Calculated properties

Q: What does r2SCAN+rVV10 give for Sc$_2$CuNaS$_4$ [Cmcm, No. 63]?
A: The magnetic moment is 0.00 μB/atom.

Task: estimate the DFT-PBE result for Cs2CrO3S [C2/m].
Answer: magnetic moment 0.00 μB/atom

Task: estimate the DFT-PBE result for PtGeS [P213].
Answer: magnetic moment 0.00 μB/atom

Q: What does DFT-r2SCAN give for Sr2AgNbO6 [P21/c]?
A: The magnetic moment is 0.00 μB/atom.

Q: What does r2SCAN+rVV10 give for Be$_2$EuLi$_2$Ge$_2$ [R$\bar{3}$m, No. 166] (remark: the magnetic order is undecided)?
A: The magnetic moment is 1.01 μB/atom.

Q: What does r2SCAN+rVV10 give for Hf$_5$BAs$_3$ [P6$_3$/mcm, No. 193]?
A: The magnetic moment is 0.00 μB/atom.

Task: estimate the DFT-r2SCAN result for Cr$_2$Li$_{10}$N$_7$ [R$\bar{3}$, No. 148].
Answer: magnetic moment 0.05 μB/atom

Task: estimate the DFT-HSE06 result for Au$_2$PbCl$_4$ [P4/mmm, No. 123].
Answer: magnetic moment 0.00 μB/atom